Computed values

crystal; case; method; remark; result
amorphous In-Ga-Zn-O (In:Ga:Zn = 1:2:1); "Ga atom (with a share of the trapped electrons; neighbours O at 1.90, 1.98 and 2.07 Å; nearest metal Zn at 2.58 Å; 1.57 Å from the defect) at an O vacancy holding one H (charge -1; as H on metal; the missing O was bonded to 1 In, 1 Ga and 1 Zn; nearest metals Ga at 1.6 Å, Zn at 1.7 Å, In at 2.5 Å, Zn at 3.2 Å and Ga at 3.2 Å)"; LAK on r²SCAN geometries; "such values missed their lab check; a learned potential made the glass; metals trap two of the electrons, and in HSE06 such forms are almost never as stable as charge +1"; "quadrupole coupling C_Q of ⁷¹Ga -34.4 MHz; field-gradient asymmetry η 0.60"
non-crystalline Ga-Zn oxide of metal composition Ga:Zn = 1:1; "Ga atom (bonded to 4 O; 3.05 Å from the defect) at an O vacancy holding two H (charge +2; as one H on metal and a hydroxyl; the missing O was bonded to 1 Ga and 2 Zn; nearest metals Ga at 1.7 Å, Zn at 2.1 Å, Zn at 2.1 Å, Zn at 2.9 Å and Zn at 3.8 Å)"; r²SCAN; "such values missed their lab check; a learned potential made the glass"; "quadrupole coupling C_Q of ⁷¹Ga 11.4 MHz; field-gradient asymmetry η 0.35"
amorphous In-Ga-Zn-O (In:Ga:Zn = 2:3:1); "Ga atom (bonded to 5 O; 3.73 Å from the defect) at interstitial H (charge +1; as a hydroxyl; nearest metals Ga at 2.3 Å, Ga at 2.5 Å, Ga at 2.5 Å, Ga at 2.9 Å and Zn at 3.0 Å)"; LAK on r²SCAN geometries; "such values missed their lab check; a learned potential made the glass; includes a lasting rearrangement of the glass"; quadrupole coupling C_Q of ⁷¹Ga 14.5 MHz
amorphous In-Ga-Zn-O (In:Ga:Zn = 1:4:1); "Ga atom (bonded to 4 O; 3.99 Å from the defect) at an O vacancy (charge +2; the missing O was bonded to 2 Ga and 1 Zn; nearest metals Ga at 2.1 Å, Ga at 2.4 Å, Ga at 2.8 Å, Ga at 3.0 Å and Zn at 3.2 Å)"; r²SCAN; "such values missed their lab check; a learned potential made the glass"; "quadrupole coupling C_Q of ⁷¹Ga -17.0 MHz; field-gradient asymmetry η 0.84"
non-crystalline In-Ga oxide of metal composition In:Ga = 1:2; "Ga atom (with a share of the trapped electrons; neighbours O at 1.84, 1.92 and 1.99 Å; nearest metal In at 2.58 Å; 4.33 Å from the defect) at interstitial H (charge -1; as a hydroxyl; nearest metals Ga at 2.4 Å, In at 2.7 Å, Ga at 2.8 Å, Ga at 3.1 Å and Ga at 3.2 Å)"; HSE06 on r²SCAN geometries; "such values missed their lab check; a learned potential made the glass; metals trap two of the electrons, and in HSE06 such forms are almost never as stable as charge +1; includes a lasting rearrangement of the glass; the sign means little, as η is near 1"; "quadrupole coupling C_Q of ⁷¹Ga 28.2 MHz; field-gradient asymmetry η 0.87"
non-crystalline In-Ga oxide of metal composition In:Ga = 1:5; "Ga atom (bonded to 4 O; 3.83 Å from the defect) at an O vacancy holding one H (charge +1; as H on metal; the missing O was bonded to 1 In and 2 Ga; nearest metals Ga at 1.7 Å, In at 2.1 Å, Ga at 2.3 Å, Ga at 3.2 Å and Ga at 3.4 Å)"; r²SCAN; "such values missed their lab check; a learned potential made the glass"; "quadrupole coupling C_Q of ⁷¹Ga -24.5 MHz; field-gradient asymmetry η 0.30"
non-crystalline Ga-Zn oxide of metal composition Ga:Zn = 1:2; Ga atom (bonded to 4 O at 1.83 to 1.86 Å) (the highest in coupling of 3 such), defect-free, melt-quenched sample 4; r²SCAN; "such values missed their lab check; a learned potential made the glass"; "quadrupole coupling C_Q of ⁷¹Ga 18.2 MHz; field-gradient asymmetry η 0.44"
non-crystalline Ga-Zn oxide of metal composition Ga:Zn = 5:1; "Ga atom (bonded to 6 O; 2.85 Å from the defect) at interstitial H (charge -1; as a hydroxyl; nearest metals Ga at 2.4 Å, Ga at 2.5 Å, Ga at 2.8 Å, Ga at 3.0 Å and Ga at 3.2 Å)"; LAK on r²SCAN geometries; "such values missed their lab check; a learned potential made the glass; metals trap two of the electrons; includes a lasting rearrangement of the glass"; quadrupole coupling C_Q of ⁷¹Ga -14.3 MHz
non-crystalline Ga-Zn oxide of metal composition Ga:Zn = 2:1; "Ga atom (bonded to 4 O; 3.76 Å from the defect) at an O vacancy holding two H (charge 0; as two H on metals; the missing O was bonded to 2 Ga and 2 Zn; nearest metals Ga at 2.2 Å, Ga at 2.4 Å, Zn at 2.5 Å, Zn at 2.6 Å and Ga at 3.6 Å)"; r²SCAN; "such values missed their lab check; a learned potential made the glass"; "quadrupole coupling C_Q of ⁷¹Ga 12.2 MHz; field-gradient asymmetry η 0.70"
non-crystalline In-Ga oxide of metal composition In:Ga = 1:1; "Ga atom (bonded to 4 O; 3.70 Å from the defect) at an O vacancy holding two H (charge +2; as one H on metal and a hydroxyl; the missing O was bonded to 3 Ga; nearest metals Ga at 1.9 Å, Ga at 2.0 Å, Ga at 2.4 Å, In at 3.3 Å and Ga at 3.3 Å)"; HSE06 on r²SCAN geometries; "such values missed their lab check; a learned potential made the glass"; quadrupole coupling C_Q of ⁷¹Ga 19.6 MHz
Ga2O3 in the amorphous phase; "Ga atom (neighbours O at 1.90, 1.90, 1.95, 1.95 and 1.96 Å; nearest metal Ga at 2.97 Å; 3.22 Å from the defect) at interstitial H (charge +1; as a hydroxyl; nearest metals Ga at 2.5 Å, Ga at 2.5 Å, Ga at 2.7 Å, Ga at 2.9 Å and Ga at 3.1 Å)"; HSE06 on r²SCAN geometries; "such values missed their lab check; a learned potential made the glass"; "quadrupole coupling C_Q of ⁷¹Ga -6.6 MHz; field-gradient asymmetry η 0.48"
amorphous In-Ga-Zn-O (In:Ga:Zn = 10:1:1); "Ga atom (with a share of the trapped electrons; neighbours O at 1.87, 1.88 and 1.89 Å; nearest metal In at 2.76 Å; 1.61 Å from the defect) at an O vacancy with one H 2.5 Å away (charge -1; as H on metal; the missing O was bonded to 2 In and 1 Ga; the metals nearest to the vacant site are In at 1.4 Å, Ga at 1.6 Å, In at 2.2 Å, In at 3.2 Å and In at 3.5 Å)"; HSE06 on r²SCAN geometries; "such values missed their lab check; a learned potential made the glass; metals trap two of the electrons, and in HSE06 such forms are almost never as stable as charge +1"; "quadrupole coupling C_Q of ⁷¹Ga -14.5 MHz; field-gradient asymmetry η 0.56"
amorphous In-Ga oxide (In:Ga = 2:1); Ga atom (bonded to 4 O at 1.82 to 1.91 Å), defect-free, quenched sample 8; HSE06 on r²SCAN geometries; "such values missed their lab check; a learned potential made the glass"; quadrupole coupling C_Q of ⁷¹Ga 18.0 MHz
amorphous In-Ga-Zn-O (In:Ga:Zn = 4:2:3); "Ga atom (with a share of the trapped electrons; neighbours O at 1.90, 1.93 and 2.04 Å; nearest metal Zn at 2.60 Å; 1.69 Å from the defect) at an O vacancy (charge 0; the missing O was bonded to 1 In, 1 Ga and 1 Zn; nearest metals Ga at 1.7 Å, Zn at 1.9 Å, In at 2.4 Å, Zn at 3.0 Å and Zn at 3.5 Å)"; LAK on r²SCAN geometries; "such values missed their lab check; a learned potential made the glass; the sign means little, as η is near 1"; "quadrupole coupling C_Q of ⁷¹Ga -26.9 MHz; field-gradient asymmetry η 0.93"
low-density a-InGaZnO4 (ρ = 5.24 g/cm³); "Ga atom (bonded to 4 O; 3.54 Å from the defect) at an O vacancy holding one H (charge -1; as H on metal; the missing O was bonded to 2 In and 1 Zn; nearest metals In at 1.5 Å, In at 1.8 Å, Zn at 2.1 Å, Ga at 3.3 Å and Zn at 3.5 Å)"; LAK on r²SCAN geometries; "such values missed their lab check; a learned potential made the glass; it may ionize in a larger cell; metals trap two of the electrons, and in HSE06 such forms are almost never as stable as charge +1"; quadrupole coupling C_Q of ⁷¹Ga -21.3 MHz
amorphous In-Ga-Zn-O (In:Ga:Zn = 3:2:1); Ga atom (bonded to 4 O at 1.84 to 1.88 Å), defect-free, melt-quenched sample 5; r²SCAN; "such values missed their lab check; a learned potential made the glass"; "quadrupole coupling C_Q of ⁷¹Ga 9.9 MHz; field-gradient asymmetry η 0.21"